gas-phase dissociation NHMe⁺ (rearranged) → CH3⁺ + NH, parent molecule: methylaminyl radical by ωB97M-V//ωB97X-D3(BJ) (remark: not checked against measurements) → dissociation energy at 0 K 7.15 eV
gas-phase dissociation Al(EtCp)Me2⁻ (rearranged) → AlMe2⁻ + EtCp by ωB97M-V//ωB97X-D3(BJ) (remark: not checked against measurements; the ion is at best metastable) → dissociation energy at 0 K 2.37 eV
gas-phase dissociation Ru(allyl)Br⁺ → RuBr + allyl⁺ by ωB97M-V//ωB97X-D3(BJ) (remark: not checked against measurements; unsure, as CCSD(T) disagrees; a ground state's spin is unsure) → dissociation energy at 0 K 2.99 eV
gas-phase dissociation Hf(NMe2)2⁺ → Hf(NMe2) + NMe2⁺ by ωB97M-V//ωB97X-D3(BJ) (remark: not checked against measurements; a ground state's spin is unsure; the ion is taken intact, though it has a lower isomer) → dissociation energy at 0 K 6.84 eV
gas-phase cleavage of the parent ion SbH2(SH)⁺ into the fragment ion SbH(SH)⁺ and atomic H by ωB97M-V//ωB97X-D3(BJ) (remark: not checked against measurements) → dissociation energy at 0 K 1.49 eV
gas-phase dissociation CH2OMe⁻ (rearranged) → CH3OCH + H⁻, parent molecule: methoxymethyl radical by ωB97M-V//ωB97X-D3(BJ) (remark: not checked against measurements) → dissociation energy at 0 K 4.39 eV
gas-phase dissociation GeMeBr2⁻ → GeBr2 + CH3⁻ by ωB97M-V//ωB97X-D3(BJ) (remark: not checked against measurements) → dissociation energy at 0 K 4.25 eV
reaction AsO(OH)⁺(g) → As(OH)(g) + O⁺(g) by ωB97M-V//ωB97X-D3(BJ) (remark: not checked against measurements) → dissociation energy at 0 K 8.87 eV
the gas-phase dissociation i-C3F7OCH3⁺ → i-C3F7⁺ + OCH3, parent molecule: heptafluoroisopropyl methyl ether by ωB97M-V//ωB97X-D3(BJ) (remark: not checked against measurements) → dissociation energy at 0 K 2.96 eV
the gas-phase dissociation Cu(OH)(Me-amd)⁺ → Cu(Me-amd)⁺ + OH, Me-amd: N,N'-dimethylacetamidinato by ωB97M-V//ωB97X-D3(BJ) (remark: not checked against measurements; a ground state's spin is unsure) → dissociation energy at 0 K 2.47 eV
reaction WClBr2⁺(g) → WBr2(g) + Cl⁺(g) by ωB97M-V//ωB97X-D3(BJ) (remark: not checked against measurements; a ground state's spin is unsure) → dissociation energy at 0 K 9.27 eV
the gas-phase dissociation Co(CO)3(NO)⁻ → Co(CO)3⁻ + NO by ωB97M-V//ωB97X-D3(BJ) (remark: not checked against measurements; the double hybrid and the other functionals disagree; spin-contaminated) → dissociation energy at 0 K 1.42 eV
reaction IrF6⁺(g) → IrF5(g) + F⁺(g) by ωB97M-V//ωB97X-D3(BJ) (remark: not checked against measurements; includes a large, rough spin-orbit shift; far from the other functionals) → dissociation energy at 0 K 6.76 eV
gas-phase dissociation GeMe3(NCO)⁻ → GeMe2(NCO) + CH3⁻ by ωB97M-V//ωB97X-D3(BJ) (remark: not checked against measurements; the ion is at best metastable; a dipole-bound anion wouldn't show in this basis) → dissociation energy at 0 K 2.63 eV
gas-phase cleavage of the parent ion AlHBr⁺ into the fragment ion AlBr⁺ and atomic H by ωB97M-V//ωB97X-D3(BJ) (remark: not checked against measurements) → dissociation energy at 0 K 3.24 eV
gas-phase dissociation Ti(SMe)4⁻ → Ti(SMe)3⁻ (rearranged) + SMe by ωB97M-V//ωB97X-D3(BJ) (remark: not checked against measurements; far from the other functionals) → dissociation energy at 0 K 3.48 eV
gas-phase dissociation ZrCpMe3⁺ → ZrMe3 + Cp⁺ by ωB97M-V//ωB97X-D3(BJ) (remark: not checked against measurements) → dissociation energy at 0 K 4.61 eV
gas-phase dissociation Hf(OtBu)3⁻ → Hf(OtBu)2⁻ + OtBu by ωB97M-V//ωB97X-D3(BJ) (remark: not checked against measurements) → dissociation energy at 0 K 5.12 eV
gas-phase dissociation Pd(allyl)(OH)⁺ → Pd(allyl) + OH⁺ by ωB97M-V//ωB97X-D3(BJ) (remark: not checked against measurements; unsure, as CCSD(T) disagrees) → dissociation energy at 0 K 7.97 eV
gas-phase dissociation SiMe3(O2CH)⁻ → SiMe3 + O2CH⁻ by ωB97M-V//ωB97X-D3(BJ) (remark: not checked against measurements; the ion is at best metastable) → dissociation energy at 0 K 1.10 eV
gas-phase dissociation ZnEtF⁺ → ZnEt⁺ + F by ωB97M-V//ωB97X-D3(BJ) (remark: not checked against measurements) → dissociation energy at 0 K 2.66 eV
the gas-phase dissociation WOF4(NHMe2)⁺ (in loosely held pieces) → WOF3(NHMe2) + F⁺ by ωB97M-V//ωB97X-D3(BJ) (remark: not checked against measurements) → dissociation energy at 0 K 13.20 eV
gas-phase reaction PH(OH)⁻ → P(OH) + H⁻ by ωB97M-V//ωB97X-D3(BJ) (remark: not checked against measurements) → dissociation energy at 0 K 3.12 eV
gas-phase dissociation Ga(MeCp)Me2⁺ → Ga(MeCp)Me + CH3⁺ by ωB97M-V//ωB97X-D3(BJ) (remark: not checked against measurements) → dissociation energy at 0 K 5.46 eV
gas-phase cleavage of the parent ion NbF2⁺ into the fragment ion NbF⁺ and atomic F by ωB97M-V//ωB97X-D3(BJ) (remark: not checked against measurements) → dissociation energy at 0 K 5.86 eV
gas-phase cleavage of the parent ion SiFI⁺ into the fragment ion SiF⁺ and atomic I by ωB97M-V//ωB97X-D3(BJ) (remark: not checked against measurements) → dissociation energy at 0 K 0.76 eV
gas-phase dissociation SiPhF2⁺ → SiPhF + F⁺ by ωB97M-V//ωB97X-D3(BJ) (remark: not checked against measurements) → dissociation energy at 0 K 15.35 eV
the gas-phase dissociation Te(NMe2)(OH)⁻ → Te(NMe2) + OH⁻ by ωB97M-V//ωB97X-D3(BJ) (remark: not checked against measurements) → dissociation energy at 0 K 1.64 eV
gas-phase dissociation 2-C5F8⁺ → C2F5 + CF3CC⁺ (rearranged), parent molecule: octafluoro-2-pentyne by ωB97M-V//ωB97X-D3(BJ) (remark: not checked against measurements) → dissociation energy at 0 K 3.47 eV
gas-phase dissociation MoCpMe(CO)3⁺ → MoCp(CO)3⁺ + CH3 by ωB97M-V//ωB97X-D3(BJ) (remark: not checked against measurements) → dissociation energy at 0 K 1.86 eV
gas-phase dissociation RuCp(allyl)⁻ → Ru(allyl) + Cp⁻ by ωB97M-V//ωB97X-D3(BJ) (remark: not checked against measurements) → dissociation energy at 0 K 3.19 eV
splitting of gaseous WCl⁻ into a neutral tungsten atom and a singly charged chlorine anion by ωB97M-V//ωB97X-D3(BJ) (remark: not checked against measurements; includes a large, rough spin-orbit shift; a ground state's spin is unsure) → dissociation energy at 0 K 2.38 eV